Calculated properties

Ga₄AgCuNi₆ [I4/mmm] was studied in LDA (VWN), where its density of states within about 0.4 eV of the Fermi level equals 0.498 states/eV per atom.

WSSe [P3m1] (P3m1 order with 20% unlike pairs) was studied in r2SCAN+D3(BJ), where its energy relative to the P3m1 order with 13% unlike pairs equals -1.831 meV/atom.